| compound | space group | case | theory | remark | result |
|---|---|---|---|---|---|
| zinc-blende GaAs | F-43m | Ti on Ga's site, charge -1, 2 unpaired electrons, no free-carrier scattering, 1e20 defects/cm³ | r2SCAN + T-matrix and Boltzmann transport | this method missed its lab check on dopants that give free carriers; the defect's scattering is probably a little low; leaves out scattering by the defect's spin or reorientation | average rate of phonon scattering by defects at 0.5 THz 0.045 ns⁻¹; average rate of phonon scattering by defects at 1 THz 0.89 ns⁻¹; average rate of phonon scattering by defects at 1.5 THz 8.0 ns⁻¹; average rate of phonon scattering by defects at 2 THz 42 ns⁻¹; average rate of phonon scattering by defects at 3 THz 25 ns⁻¹; average rate of phonon scattering by defects at 4 THz 3.1 ns⁻¹ |
| hydroxylated α-Al$_2$O$_3$(0001), with 15.3 bridging OH per nm² | - | reaction O-H* + O-W(NtBu)2(NMe2)* → (O)2W(NtBu)2* + HNMe2 (later ligand exchange; following O-H* + W(NtBu)2(NMe2)2 → O-W(NtBu)2(NMe2)* + HNMe2; the grafted W is bonded to one O and two OH of the surface), 1.37 nm² cell | RPBE//r2SCAN+rVV10 | r2SCAN+rVV10 missed its lab check on barriers; other bonds change too; the path ends above the lowest product, and the step's own rise may be far lower | overall barrier height including desorption, max(E$_j$ − E$_i$) over all states i and later states j 0.27 eV |
| amorphous Zn2SiO4 | - | reaction Si-O + NH3 → Si-NH2 + H-O of one molecule with one Si-O bond, at one 1.63 Å bond picked for a low transition state, with the attacked Si bonded to 4 O, and the leaving O to 1 Si and 2 Zn at angles of 112° and 141° to the bond | r2SCAN+rVV10 | not checked against measurements; a learned potential made the glass; other bonds change too; the search is unsure in glasses with a metal; includes a lasting rearrangement of the glass | energy of the molecular precursor state relative to the gas-phase molecule plus the empty glass -0.90 eV |
| baddeleyite-type HfO$_2$ | - | (Ba$_\text{Hf}$ + Ta$_\text{Hf}$) complex, charge -2, spin 1/2, about C1 symmetry, nucleus: Ba with 7 O at 2.36 to 2.59 Å, part of the defect, 3.35 Å from the atom with the most spin | DD-PBE0 on HSE06 geometries | the sign means little, as η is near 1 | quadrupole coupling constant eQV_zz/h of ¹³⁷Ba -86.6 MHz |
| reaction Ru(CO)4* → Ru(CO)3* + CO* on Ru/Si-terminated CsCl-type RuSi(110) precovered with 16.5 Ru per nm² | - | 0.97 nm² cell | harmonic transition-state theory on rev-vdW-DF2 | this method missed its lab check on clean surfaces' barriers; the program warned about an electronic state; an adsorbed state may be short-lived; it may split as it lands; may be too fast, as any rise to the separated fragments isn't counted | log₁₀ of the forward rate constant k$_f$ (s⁻¹) at 200 °C 12.5; log₁₀ of the forward rate constant k$_f$ (s⁻¹) at 300 °C 12.5; log₁₀ of the forward rate constant k$_f$ (s⁻¹) at 400 °C 12.6 |
| Si(100)-(2×1):Cl with one Cl on each dimer atom | - | etch step (*Si)2SiCl2 + Br(g) → (*Si)SiBrCl2 + *Si• (Br• breaking the Si-Si back bond; once the site has reacted with 1 Cl2), 1.18 nm² cell | transition-state theory on RPBE//r2SCAN+rVV10 | r2SCAN+rVV10 missed its lab check on barriers; includes the strain of a crowded layer; semilocal DFT tends to lower or remove radicals' barriers; the path was followed in a higher electronic state; without the halogen atom's spin-orbit coupling | log10 of the rate per empty site in s⁻¹ for gas-phase reactant at 1 Torr crossing the barrier at 25 °C -4.1; log10 of the rate per empty site in s⁻¹ for gas-phase reactant at 1 Torr crossing the barrier at 250 °C -0.7; log10 of the rate per empty site in s⁻¹ for gas-phase reactant at 1 Torr crossing the barrier at 600 °C 1.1 |
| tetragonal IrO$_2$ | No. 136 | interstitial Pt diffusion | DFT (r2SCAN) | a structure wasn't relaxed in its final electronic state | Bader charge of Pt in the lowest-energy configuration 0.69 e; magnetic moment of the platinum atom in the minimum-energy configuration 0 Bohr magnetons; defect relaxation volume in the ground state 13.1 Å^3; d$_{min}$(Pt-O) in the lowest-energy configuration 1.95 Å; d$_{min}$(Pt-Ir) in the lowest-energy configuration 2.45 Å |
| clean CoSi$_2$(111) surface with Si–Co–Si trilayer termination | - | surface Si atom (bonded to 3 Co and 2 Si, and to Cl of the adsorbate; level with the adsorbate-free surface's top heavy atom) beside intact adsorbed MoOCl4, coverage 0.91 per nm² | r2SCAN+rVV10 | partly dissociated, with a bond stretched by over 18%; at best metastable, as a reacted form is lower | shortest Si–Co bond length 2.26 Å; longest Si–Co bond length 2.30 Å; shortest Si–Si bond length 2.54 Å; longest Si-Si bond distance 2.59 Å; Si–Cl bond length to the adsorbate 2.23 Å |
| (101) face of α-cristobalite (SiO$_2$) bearing 4.9 single silanols (≡Si–OH) per square nanometre | - | reaction Zr-O-H* + Ti(OMe)4 → Zr-O-Ti(OMe)3* + MeOH (next cycle's ligand exchange; following O-H* + ZrCl4 → O-ZrCl3* + HCl and then O-ZrCl3* + H2O → O-ZrCl2(OH)* + HCl and then O-ZrCl2(OH)* + H2O → O-ZrCl(OH)2* + HCl and then O-ZrCl(OH)2* + H2O → O-Zr(OH)3* + HCl; the grafted Zr is bonded to one O and one OH of the surface), 1.63 nm² cell | transition-state theory on r2SCAN+rVV10 | this method missed its lab check on barriers; the products lie above the transition state | log10 k for the surface reaction of the adsorbed reactant (k in s⁻¹, 100 °C) 3.0; log10 k for the surface reaction of the adsorbed reactant (k in s⁻¹, 200 °C) 5.2; log10 k for the surface reaction of the adsorbed reactant (k in s⁻¹, 300 °C) 6.6; log10 k for the surface reaction of the adsorbed reactant (k in s⁻¹, 400 °C) 7.6 |
| trigonal Al$_3$Ni$_2$ | No. 164 | cleavage along the (11$\bar{2}$0) plane, D513 structure | DFT (r2SCAN) | this method missed its lab check; leaves out plastic flow and lattice trapping | mode I critical stress intensity factor from the Griffith criterion, minimized over crack-front directions 0.96 MPa m^0.5; Griffith fracture toughness K_Ic (max. over crack front orientations) 1.00 MPa m^0.5 |
| F_O defect in a-In-Ga-Zn-O with a cation ratio of In:Ga:Zn = 5:1:3 | - | at an O site originally bonded to Zn at 2.10 Å, In at 2.10 Å, In at 2.12 Å, In at 2.33 Å | DFT (r2SCAN) | a learned potential made the glass; not checked against measurements; one site in one model | Fermi level, counted upwards from the conduction band minimum, at which the ion takes two electrons and parts into a neutral O vacancy and a distant ion (charge +1) 0.99 eV |
| homogeneous gas reaction in which MoBr$_4$ and SiCl$_4$ swap ligands to yield MoBr$_3$Cl and SiBrCl$_3$ | - | - | transition-state theory with Eckart tunneling on ωB97M-V//ωB97X-D3(BJ) | not checked against measurements; a lower saddle may exist | log₁₀ reaction probability per collision (100 °C, high-pressure limit) -20.9; log₁₀ reaction probability per collision (200 °C, high-pressure limit) -17.5; log₁₀ reaction probability per collision (300 °C, high-pressure limit) -15.4; log₁₀ reaction probability per collision (400 °C, high-pressure limit) -13.8 |
| WO$_2$Cl$_2$(g) + 5 SiH$_2$Cl$_2$(g) → WSi$_2$(s) + SiCl$_2$(g) + 2 SiO(g) + 10 HCl(g) | - | - | CCSD(T) with measured sublimation enthalpies and rev-vdW-DF2's formation energy of the solid | - | Δ$_r$H(298 K) 9.25 eV |
| amorphous In-Ga-Zn-O (In:Ga:Zn = 2:1:2) | - | O atom (of those within 4 Å) whose 1s level changes most at an O vacancy (charge +2) | DFT (r2SCAN) | such values missed their lab check; a learned potential made the glass; some sites include a lasting rearrangement of the glass | mean magnitude of the ¹⁷O quadrupolar coupling constant C_Q over the 3 sites coordinated by 2 In and 2 Zn 3.00 MHz; mean magnitude of the ¹⁷O quadrupolar coupling constant C_Q over the 3 sites coordinated by 3 In and 1 Zn 2.10 MHz; mean abs(C_Q) of ¹⁷O over 4 sites coordinated by 1 In, 1 Ga and 1 Zn 5.20 MHz |
| amorphous InGaZnO$_4$ surface with 6.9 OH groups per nm² | - | band of the Ga-O stretch of O bonded to Ga and Si (one mode per cell) at the reacting site before the step O-SiH2(NEt2)* + H2O → O-SiH2(OH)* + HNEt2 (earlier: SiH2(NEt2)2 binds at O-H and loses NEt2 as HNEt2), 1.2 nm² cell | r2SCAN+rVV10 | not checked against measurements; one small patch, and a learned potential made the glass | IR band intensity per simulation cell (electric field along the surface normal) 12 km/mol |
| trigonal PtSe$_2$ | No. 164 | cleavage along the (0001) plane, 1T polytype, cut between atomic planes 2.70 Å apart, with Se outermost on both sides | r2SCAN+rVV10 | - | longitudinal stiffness coefficient C$_{nnnn}$ along the plane normal n 20 GPa |
| F⁻-induced Si–Si bond scission in the silicon model cluster SiH(SiH$_3$)$_2$–SiH$_3$ in water | - | 4 further explicit waters, etchant at 1 mol/L, an alternative to the lowest path found, associative path | DLPNO-CCSD(T)/CBS//B3LYP-D4 plus ωB97M-V/SMD solvation | this method missed its lab check | ΔG‡ at 25 °C (maximum rise in G from the reactants or any prior minimum) 125.1 kJ/mol |
| tetragonal HfSiO$_4$ | No. 141 | (La$_\text{Hf}$ + Ti$_\text{Hf}$) complex, in its lowest form at each charge | HSEsol | the supercell may bias an open shell's anisotropy; not checked against measurements | lowest eigenvalue of the elastic dipole tensor in charge state 0 (positive for lattice expansion) 12.5 eV; intermediate principal elastic dipole component, charge 0 (sign convention: positive = expansive) 17.7 eV; maximum eigenvalue of the elastic dipole tensor P$_{ij}$ for q = 0 (positive = expansive) 20.9 eV |
| adsorbed Mn monomer at a type-B step (triangular microfacet) on Hf(0001) | - | - | RPBE | functionals disagree on its spin | energy change for attachment to the step from the lower terrace, relative to the terrace site -0.451 eV |
| Si$_2$H$_6$(ads) → SiH$_3$SiH$_2$(ads) + H(ads) on Rh(211) at a Cl precoverage of 5.6 nm⁻² | - | 1.07 nm² cell | harmonic transition-state theory on optB88-vdW//rev-vdW-DF2 | the same calculation in rev-vdW-DF2 missed its lab check on clean surfaces' barriers; a bond is so stretched that an adsorbate may be little more than its pieces; an adsorbed state may be short-lived; the saddle has no imaginary mode on a rigid slab; the saddle is mainly another motion than the bond's breaking | lg(k$_{rev}$/s⁻¹) at 300 °C, site-normalised, unit coverages -2.6 |
| Ir | Fm-3m | randomly placed Sn atoms on Ir sites, 2.9 per 100 lattice sites | DFT (PBEsol) | - | typical Sn–Sn nearest-neighbor distance 4.53 Å; typical distance d(Sn–Ir) to the closest Ir atom 2.73 Å; typical Ir–Ir nearest-neighbor distance 2.69 Å |
| cubic HfC | No. 225 | vacancy-mediated migration of Ir, on Hf's site, paired with a vacancy of Hf | RPBE on r2SCAN geometries | the same calculation in r2SCAN missed its lab check | activation energy of diffusion at a fixed vacancy concentration 3.94 eV |
| gallium zinc oxide (amorphous, 1 Ga per 5 Zn) | - | O atom (bonded to 1 Ga and 3 Zn; 2.88 Å from the defect) at interstitial H (charge -1; as H on metal; nearest metals Zn at 1.8 Å, Zn at 1.8 Å, Zn at 2.6 Å, Zn at 2.8 Å and Zn at 2.8 Å) | DFT (r2SCAN) | not checked against measurements; a learned potential made the glass; usually not the lowest form at this charge; without the cell's charged background, about 0.2 eV higher per unit of positive charge; with the core hole its sign may differ | ΔE$_B$(O 1s, initial state) with respect to the pristine-film O average 0.01 eV; change in the atom's initial-state O 1s binding energy on introducing the defect -0.24 eV |
| MgO | Fm-3m | B on Mg's site, charge 0, C3v symmetry, atom: the defect's B, with 3 O and 3 Mg as neighbours | DFT (r2SCAN) | - | largest eigenvalue of the on-site force-constant matrix (all other atoms held fixed) 18.8 eV/Å²; middle eigenvalue of the on-site force-constant matrix with all other atoms held fixed 16.7 eV/Å²; on-site force constant along the softest direction (all other atoms fixed) 16.6 eV/Å² |
| hydroxyl-terminated wurtzite ZnO(0001) with bridging OH at a surface density of 5.6 nm⁻² | - | O atom (bonded to C, and to Zn of the surface; accepting an H bond from O) of intact adsorbed CO, coverage 0.92 per nm² | PBEsol ΔSCF on r2SCAN+rVV10 geometries | the slab has an unscreened polarization field; the slab's own field lowers the top's lines by roughly 0.2 eV against the substrate's; a bond of the surface opens | O 1s BE (vs. E$_{vac}$ of the adsorbate-free surface, one-point calibration to experiment) 534.55 eV; O 1s core-level shift with respect to the substrate line 1.03 eV |
| indium zinc oxide (amorphous, 1 In per 2 Zn) | - | O atom (neighbours In at 2.09 Å (which has 5 O), In at 2.22 Å (6 O), In at 2.29 Å (6 O), In at 2.31 Å (6 O)), defect-free, quenched sample 6, 1 eV broadening, energy scale calibrated to ZnO's measured peak | LAK with a full core hole on r2SCAN geometries | not checked against measurements; a learned potential made the glass | O K-edge XAS peak cross-section (1st of 2 peaks) 1.06 Mb; oxygen K-edge photoabsorption cross section at peak 2 of 2 0.83 Mb |
| Al$_2$O$_3$ on (0001) Al$_{0.25}$Ga$_{0.75}$N | - | Al atom (bonded to 4 O at 1.77 to 1.88 Å; 2.0 Å from the defect's centre; 2.8 Å into the amorphous Al2O3 from the interface at the Ga face (0001) of Al0.25Ga0.75N) at an O vacancy (charge +1; spin moment 1 μB; 3.0 Å into the amorphous Al2O3 from the interface at the Ga face (0001) of Al0.25Ga0.75N) in a stack | r2SCAN ΔSCF on HSE06 geometries | atoms' shifts narrowly missed their lab check; one small model of the interface; the glass has partly ordered; the mean of any spin-split line; the frozen core made Al's shifts 12% off in test molecules; includes this model's interface dipole | Al 2p binding energy minus its average over interior sites of the Al$_{0.25}$Ga$_{0.75}$N without the defect 0.74 eV |
| Si–O bond-breaking reaction with two HF in aqueous etching of SiO$_2$, modeled by the Si(OH)F$_2$-OSiH$_3$ cluster | - | 3 further explicit waters, etchant at 1 mol/L, its parts already together, associative path | ωB97M-V/SMD//B3LYP-D4 | this method missed its lab check | electronic energy change on forming the reactant complex from the isolated reactants -34.3 kJ/mol |
| otherwise clean Ge(001)-2×1 | - | reaction SH* → S* + H* (decomposition of an adsorbed fragment; the group's H moves to a surface Ge atom that is bonded to its site, and its S atom bonds to a surface Ge atom that is two bonds from its site) at neighbouring atoms of two dimers in one row (Ge-SH and Ge-H), 2.56 nm² cell | rev-vdW-DF2//r2SCAN+rVV10 | r2SCAN+rVV10 missed its lab check on barriers; a state with two lone dangling bonds may have a lower, spin-polarized form | forward reaction barrier, E$_a$,fwd 1.13 eV; reverse barrier 0.84 eV |
| abstraction reaction MoI$_4$ + CH$_3$ → MoI$_3$ + CH$_3$I in the gas phase | - | - | ωB97X-D3(BJ) | - | reacting Mo-I bond length in reactant 1 2.53 Å; Mo–I Mayer bond order in the first reactant (reacting bond) 1.28; Mo Hirshfeld charge (first reactant) 0.34 e |
| otherwise H-saturated Ge(001)(2×1) | - | reaction H* + Br* → HBr(g) (recombinative desorption) at the two atoms of one dimer (Ge-H and Sn-Br), 2.56 nm² cell | HSE06-D3(BJ)//r2SCAN+rVV10 | not checked against measurements | reaction energy including product desorption 2.17 eV; reaction energy, final state = products on the surface before desorption 1.82 eV; energy cost of desorbing the gaseous product from the surface 0.35 eV |
| adlayer of Me-amd on Al/Cu-terminated θ-CuAl2(101) | - | 1.88 nm² cell, Me-amd: N,N'-dimethylacetamidinate | optB88-vdW//rev-vdW-DF2 | not checked against measurements; the surface itself rearranges | average formation energy per adsorbate at a coverage of 1.6 nm⁻², relative to gas-phase CH$_4$, NH$_3$ and H$_2$ 2.68 eV; average formation energy per adsorbate at a coverage of 3.7 nm⁻², relative to gas-phase CH$_4$, NH$_3$ and H$_2$ 3.11 eV; average formation energy per adsorbate at a coverage of 4.3 nm⁻², relative to gas-phase CH$_4$, NH$_3$ and H$_2$ 3.34 eV |